First-principles data

Formula & System & Functional & Remark & O 1s binding energy shift in the initial-state approximation, relative to the O mean in the pristine film [eV] & Initial-state O 1s core-level binding energy shift relative to the same atom in the defect-free structure [eV] \\
\hline
amorphous InGaZnO$_4$ & O atom (neighbours Ga at 2.03 Å (which has 4 O), Zn at 2.04 Å (4 O), In at 2.09 Å (6 O), Zn at 2.11 Å (4 O); 3.61 Å from the defect) at interstitial H (charge -1; as H on metal; nearest metals Zn at 1.7 Å, In at 2.1 Å, Zn at 2.9 Å, Ga at 3.0 Å and In at 3.2 Å) & DFT (r2SCAN) & not checked against measurements; a learned potential made the glass; usually not the lowest form at this charge; includes a lasting rearrangement of the glass; without the cell's charged background, about 0.2 eV higher per unit of positive charge; with the core hole its sign may differ & 0.85 & 0.21 \\